First-principles data

At the HSE06 ΔSCF on r2SCAN+rVV10 geometries level, an N atom (in C4H14HfN3; bonded to 2 H and Hf; accepting an H bond from N) of the adsorbed product of the step N-Hf(NMe2)3* + NH3 → N-Hf(NH2)(NMe2)2* + HNMe2 (earlier: Hf(NMe2)4 binds at N-H and loses NMe2 as HNMe2) on (0001)-oriented β-Si<sub>3</sub>N<sub>4</sub> with surface concentrations of 6.0 × 10¹⁴ NH<sub>2</sub>/cm² and 6.0 × 10¹⁴ NH/cm² (coverage 0.67 per nm²) (remark: its lab check passed, but had no case like this; the product may have lower forms) shows a core-level N 1s binding energy (from the vacuum level of the adsorbate-free surface, calibrated to one measured line) of 401.18 eV and a core-level N 1s binding-energy shift (relative to the substrate's own line) of 0.74 eV.

According to HSE06 ΔSCF on r2SCAN+rVV10 geometries, an N atom (in C9H22N3, which has no bond to the surface; bonded to H and 2 C) of reacted N,N'-diisopropyl-N'',N''-dimethylguanidine (turned into C9H22N3 (with H from the slab, with no bond to the surface)) on α-cristobalite SiO2(101) with 4.9 single silanols per nm² (coverage 0.61 per nm²) (remark: its lab check passed, but had no case like this; other products may be lower) has a core-level N 1s binding energy (from the vacuum level of the adsorbate-free surface, calibrated to one measured line) of 405.99 eV.